{"formula": "ScAlIn2O6", "sg": "R3", "xc": "r2SCAN", "ΔEf [eV per atom]": -2.68}
{"formula": "Bi2SSeTe", "sg": "R3m, #160", "xc": "PET-OMat-S+D3(BJ) (machine-learned potential)", "ΔEf [eV per atom]": -0.38}
{"formula": "GeSb2Te4", "sg": "R3m", "xc": "LDA", "ΔEf [eV per atom]": -0.11, "lab value": "GeSb2Te4 (layered tetradymite-like, R-3m): formation enthalpy -79.14 kJ/mol, or -0.1172 eV/atom (298 K, silver-saturated, extrapolated from 455-505 K, EMF of galvanic cells)"}
{"formula": "K4SnSiO6", "sg": "P21/m", "xc": "SevenNet-0+D3(BJ) (machine-learned potential)", "ΔEf [eV per atom]": -2.04}
{"formula": "Cd2Hg2SSe3", "sg": "Pm", "xc": "r2SCAN", "remark": "doubtful: it includes the strain energy of another functional's geometry", "ΔEf [eV per atom]": -0.52}
{"formula": "In4AlGaAs3Sb3", "sg": "Cm, #8", "xc": "PBE", "ΔEf [eV per atom]": -0.19}
{"formula": "ordered Hf0.25Zr0.25Ti0.5S2", "sg": "P1, #1", "xc": "PET-MAD-S 1.6 (machine-learned potential)", "ΔEf [eV per atom]": -1.50}
{"formula": "In5GaSe6", "sg": "Cm", "case": "sheet, 1 layer", "xc": "SevenNet-l3i5+D3(BJ) (machine-learned potential)", "ΔEf [eV per atom]": -0.43}
{"formula": "TaMoN2", "sg": "P3m1, #156", "xc": "r2SCAN", "remark": "doubtful: it includes the strain energy of another functional's geometry", "ΔEf [eV per atom]": -0.85}
{"formula": "In2S3", "sg": "R-3c, #167", "xc": "PET-MAD-S 1.6+D3(BJ) (machine-learned potential)", "ΔEf [eV per atom]": -0.84, "lab value": "In2S3 (I41/amd): formation enthalpy -85 kcal/mol (298 K)"}
{"formula": "BiSbTe3", "sg": "Cm, #8", "case": "free-standing 2D crystal, 1 monolayer", "xc": "LDA", "remark": "doubtful: it includes the strain energy of another functional's geometry", "ΔEf [eV per atom]": -0.10}
{"formula": "AlB3N4", "sg": "P63mc, #186", "xc": "MACE-MPA-0 (machine-learned potential)", "ΔEf [eV per atom]": -1.07}